## bare C54-TiSi2(001), surface Si atom (bonded to 3 Si and 4 Ti, and to Al of the adsorbate; 0.5 Å below the adsorbate-free surface's top heavy atom) beside reacted AlMeCl2 (inserted into a surface bond), coverage 0.64 per nm²
PBEsol ΔSCF on r2SCAN+rVV10 geometries results
remark: its lab check passed, but had no case like this; the thin slab distorts; the surface is metastable, as it has a lower form; other products may be lower
Si 2p3/2 binding energy (referenced to the Fermi level, calibrated to one measured line): 99.24 eV
silicon 2p3/2 core-electron binding energy shift (ΔCEBE) from the same level in the substrate: 0.08 eV

## Ru(0001), with a quarter layer of O in hcp hollows (2×2), Si atom (bonded to 2 H and 2 N) of intact adsorbed SiH2(NHtBu)2, coverage 0.57 per nm²
RPBE ΔSCF on r2SCAN+rVV10 geometries results
remark: its lab check passed, but had no case like this; at best metastable, as a reacted form is lower
Si 2p3/2 binding energy (referenced to the Fermi level, calibrated to one measured line): 100.75 eV

## Si0.5Ge0.5(100)-(2×1):Cl with one Cl per dimer atom, surface Si atom (bonded to Si and 2 Ge, and to C of the adsorbate; 2.0 Å below the adsorbate-free surface's top heavy atom) beside reacted AlMe2Cl (split into CH3AlCl2 (with Cl from the slab, on Cl) and CH3 (on Si)), surface concentration Γ = 0.82 nm⁻²
r2SCAN ΔSCF on r2SCAN+rVV10 geometries results
remark: its lab check passed, but had no case like this; one random arrangement of the alloy; other products may be lower
Si 2p3/2 BE (vs. E_vac of the adsorbate-free surface, one-point calibration to experiment): 105.33 eV
silicon 2p3/2 core-electron binding energy shift (ΔCEBE) from the same level in the substrate: 0.02 eV
ΔBE_initial(Si 2p3/2) vs. substrate peak: -0.19 eV
final-state (screening) contribution to the Si 2p3/2 binding energy shift from the substrate line: 0.21 eV

## hydroxylated MgO(111), with 13.1 bridging OH per nm², Si atom (in SiH2; bonded to 2 H, and to 2 O of the surface) of reacted SiH2Cl2 (split into SiH2 (on O) and 2 × Cl (with no bond to the surface)), coverage 1.09 per nm²
PBEsol ΔSCF on r2SCAN+rVV10 geometries results
remark: its lab check passed, but had no case like this; other products may be lower
Si 2p3/2 BE (vs. E_vac of the adsorbate-free surface, one-point calibration to experiment): 104.62 eV

## Si(111) surface with each topmost Si atom capped by one OH, surface Si atom (bonded to 3 Si, and to O of the adsorbate; 2.4 Å below the adsorbate-free surface's top heavy atom) beside reacted MoO2Cl2 (split into Cl2MoO (on O) and O (on Si)), surface concentration Γ = 0.87 nm⁻²
HSE06 ΔSCF on r2SCAN+rVV10 geometries results
remark: its lab check passed, but had no case like this; an idealized termination; other products may be lower
Si 2p3/2 BE (vs. E_vac of the adsorbate-free surface, one-point calibration to experiment): 104.58 eV
silicon 2p3/2 core-electron binding energy shift (ΔCEBE) from the same level in the substrate: 0.79 eV

## (101) face of alpha-cristobalite SiO2 with 2.4 O-bound trimethylsilyl groups and 2.4 OH groups per square nanometre, Si atom (in Cl2Si; bonded to 2 Cl, and to C and Si of the surface) of reacted SiCl2 (turned into CH3Cl2Si (with CH3 from the slab, on Si)), surface concentration Γ = 0.61 nm⁻²
HSE06 ΔSCF on r2SCAN+rVV10 geometries results
remark: its lab check passed, but had no case like this; one of several forms of this termination; other products may be lower
Si 2p3/2 BE (vs. E_vac of the adsorbate-free surface, one-point calibration to experiment): 106.51 eV
silicon 2p3/2 core-electron binding energy shift (ΔCEBE) from the same level in the substrate: -1.36 eV

## clean (0001) surface of β-Si3N4, surface Si atom (bonded to 3 N, and to F of the adsorbate; 0.2 Å below the adsorbate-free surface's top heavy atom; Si-N 1.72 to 1.75 Å, Si-adsorbate F 1.58 Å) beside reacted octafluorocyclobutane (split into C4F5 (on N and Si) and 3 × F (on Si)), surface concentration Γ = 0.67 nm⁻²
r2SCAN ΔSCF on r2SCAN+rVV10 geometries results
remark: its lab check passed, but had no case like this; the surface is metastable, as it has a lower form; other products may be lower
Si 2p3/2 BE (vs. E_vac of the adsorbate-free surface, one-point calibration to experiment): 107.95 eV
silicon 2p3/2 core-electron binding energy shift (ΔCEBE) from the same level in the substrate: 1.14 eV
ΔBE_initial(Si 2p3/2) vs. substrate peak: 0.86 eV
final-state (screening) contribution to the Si 2p3/2 binding energy shift from the substrate line: 0.28 eV

## fluorinated (-111) face of monoclinic-phase HfO2 carrying 18.3 fluorine atoms per square nanometer, Si atom (bonded to 4 O) of intact adsorbed Si(OEt)4, surface concentration Γ = 0.76 nm⁻²
HSE06 ΔSCF on r2SCAN+rVV10 geometries results
remark: its lab check passed, but had no case like this; the surface is metastable, as it has a lower form; a bond of the surface opens
Si 2p3/2 BE (vs. E_vac of the adsorbate-free surface, one-point calibration to experiment): 109.83 eV

## OH-terminated anatase TiO2(001) (4.7 terminal OH nm⁻²), Si atom (in Cl5Si2; bonded to 3 Cl and Si) of the adsorbed product of the step O-H* + Si2Cl6 → O-Si(SiCl3)Cl2* + HCl (SiCl3 = trichlorosilyl), surface concentration Γ = 0.78 nm⁻²
r2SCAN ΔSCF on r2SCAN+rVV10 geometries results
remark: its lab check passed, but had no case like this; the real surface's full reconstruction is left out; the product may have lower forms
Si 2p3/2 BE (vs. E_vac of the adsorbate-free surface, one-point calibration to experiment): 108.08 eV

## bare NiSi(010), in the setting Pnma, whose b is the shortest axis, surface Si atom (bonded to 4 Ni and Si, and to O of the adsorbate; 0.1 Å above the adsorbate-free surface's top heavy atom; one of 3 alike) beside intact adsorbed Ti(OMe)4, coverage 0.89 per nm²
RPBE ΔSCF on r2SCAN+rVV10 geometries results
remark: its lab check passed, but had no case like this; the thin slab distorts; the surface is metastable, as it has a lower form; partly dissociated, with a bond stretched by over 18%
Si 2p3/2 binding energy (referenced to the Fermi level, calibrated to one measured line): 100.07 eV
silicon 2p3/2 core-electron binding energy shift (ΔCEBE) from the same level in the substrate: 0.40 eV

## pristine Ta(110), Si atom (in H3NSi3; bonded to H, N and Si, and to 3 Ta of the surface; one of 2 alike) of reacted trisilylamine (split into H3NSi3 (on Ta) and 6 × H (on Ta)), surface concentration Γ = 0.81 nm⁻²
PBEsol ΔSCF on r2SCAN+rVV10 geometries results
remark: its lab check passed, but had no case like this; other products may be lower
Si 2p3/2 binding energy (referenced to the Fermi level, calibrated to one measured line): 99.83 eV

## pristine Ir(111), Si atom (in C4H12N2Si; bonded to 2 N, and to 2 Ir of the surface) of reacted SiH2(NMe2)2 (split into C4H12N2Si (on Ir) and 2 × H (on Ir)), surface concentration Γ = 0.98 nm⁻²
RPBE ΔSCF on r2SCAN+rVV10 geometries results
remark: its lab check passed, but had no case like this; other products may be lower
Si 2p3/2 binding energy (referenced to the Fermi level, calibrated to one measured line): 99.97 eV

## hydroxylated α-Al2O3(0001), with 15.3 bridging OH per nm², Si atom (in a molecule with no bond to the surface; bonded to O and 3 C) of intact adsorbed SiMe3(OEt), coverage 0.73 per nm²
r2SCAN ΔSCF on r2SCAN+rVV10 geometries results
remark: its lab check passed, but had no case like this
Si 2p3/2 BE (vs. E_vac of the adsorbate-free surface, one-point calibration to experiment): 105.72 eV